Computed values

r2SCAN shifted to the HSE06 gap predicts that Rb3NaRu2O8 in P-3m1 has a refractive index at 589 nm (across c) of 1.95 and a refractive index at 589 nm (along c) of 2.01. r2SCAN+rVV10 gives tetragonal lanthanum tin phosphide (La₄SnP₂) in I4̄2d, tetragonal a states at the Fermi level per eV per atom of its element (La 5d) of 1.18, a states at the Fermi level per eV per atom of its element (La 4f) of 0.11, a states at the Fermi level per eV per atom of its element (Sn 5s) of 0.009, a states at the Fermi level per eV per atom of its element (Sn 5p) of 0.20 and a states at the Fermi level per eV per atom of its element (P 3p) of 0.11.